PET-OMat-S (machine-learned potential) predicts that monoclinic Mg6Te5Se (space group C2/m, no. 12) has a formation energy of -0.87 eV/atom.

r²SCAN gives trigonal Cs2LiCrI6 (space group P-3m1, no. 164) a lattice constant a of 8.170 Å and a lattice constant c of 6.989 Å.

GGA-PBEsol gives the (10-10) surface plane of trigonal Zn6Se5Te (space group P31m, no. 157) (6.0 Å thick film) an electron affinity of 3.49 eV.

GGA-PBEsol predicts that cubic V6GaNi (space group Pm-3, no. 200) has a volume of 12.7 Å³/atom.

GAM predicts that trigonal SrCoAsO6 (space group P312, no. 149) (remark: doubtful: it includes the strain energy of another functional's geometry) has a formation energy of -1.19 eV/atom.

HISS gives Te substituting for Se (site 2 of 2) in Hg4S3Se (space group P3m1) (1 in 6) a calculated widest gap near the Fermi level of 0.373 eV and a calculated gap between filled and empty levels of 0.373 eV.

PET-OMat-S (machine-learned potential) gives monoclinic InGa5PAs5 (space group Cm, no. 8) a formation energy of -0.32 eV/atom.

HSEsol predicts that the (100) surface plane of orthorhombic NiCu (space group Pnma, no. 62) (10.5 Å thick film) has a calculated band gap of 0.00 eV.

BEEF-vdW gives the (11-20) surface of Ba2Rh (space group P-3m1) (6.6 Å film) (remark: doubtful: it includes the strain energy of another functional's geometry) a surface energy of 0.41 J/m2.

GGA-PBEsol predicts that tetragonal SmPtSi (space group I4_1md, no. 109) has a volume of 20.7 Å³/atom.

GGA-PBEsol gives a neutral Na-site vacancy (V_Na) (11-fold site) in rhombohedral Na4BaAs2 (space group R-3m, no. 166) (vs. pure elements, 28 atoms/cell) a formation energy of 0.88 eV.

r²SCAN predicts that triclinic NiCu6 (space group P-1, no. 2) has a calculated band gap of 0.00 eV.